Computed values

Task: estimate the HSE06 on r²SCAN geometries result for an O atom (bonded to 2 In and 2 Zn; 3.43 Å from the defect) at interstitial H (charge -1; as a hydroxyl; nearest metals Zn at 2.4 Å, Zn at 2.5 Å, Zn at 2.5 Å, Zn at 2.6 Å and In at 3.0 Å) in amorphous In-Zn mixed oxide with a molar In-to-Zn ratio of 2:1 (remark: such values missed their lab check; a learned potential made the glass; it may ionize in a larger cell; metals trap two of the electrons, and in HSE06 such forms are almost never as stable as charge +1).
Answer: quadrupole coupling C_Q of ¹⁷O 1.43 MHz